First-principles data

zinc-blende CdTe in F-43m, In on Cd's site next to a vacancy of Te, charge -1, atom: Te with 3 Cd at 2.80 to 2.83 Å and 1 In at 3.10 Å, 3.1 Å from the defect; DFT (r2SCAN) (remark: the vacancy's electrons may be shared out unevenly); Bader charge of Te (ground state) -0.63 e; change in the Bader charge of Te (from the perfect crystal) -0.03 e